First-principles data

* elementary step SiBr2N(CH3)2* + * → SiBrN(CH3)2* + Br* on NbSi2(10-12) with Si termination: harmonic transition-state theory on r2SCAN+rVV10//rev-vdW-DF2 (remark: the same calculation in rev-vdW-DF2 missed its lab check on barriers) base-10 logarithm of the forward reaction rate constant in s⁻¹ at 200 °C 9.0, base-10 logarithm of the forward reaction rate constant in s⁻¹ at 300 °C 9.7, base-10 logarithm of the forward reaction rate constant in s⁻¹ at 400 °C 10.2, log10(k_rev/s⁻¹) at 300 °C, per site at unit coverages 4.7
* the gas-phase dissociation LaCl2(NCO) → LaCl(NCO) + Cl: B2GP-PLYP-D3(BJ)//ωB97X-D3(BJ) (remark: not checked against measurements) BDE at 0 K 5.27 eV